Calculated properties

A sheet of Sb2Se3 was studied in DFT-HSE06, where its calculated band gap E_g equals 0.90 eV. SnNiCu2 (space group No. 38) (-2% (001) biaxial strain) was studied in PET-OMat-S (machine-learned potential), where its strain-induced change in total energy equals 5.915 meV per atom and its ⟨σ_∥⟩ (tension positive) equals -3.363 GPa. HfCaSb2S2 (space group No. 99) was studied in PET-MAD-S 1.6 (machine-learned potential), where its lowest optical-branch frequency at the BZ center (negative for an imaginary mode) equals -73.34 cm^-1. rutile (titanium dioxide) (uniaxial [001] strain of +1.5%) was studied in revPBE, where its calculated E_g^dir equals 1.872 eV. In experiments on unstrained TiO2 (rutile, P42/mnm), the smallest direct gap is 3.2 eV.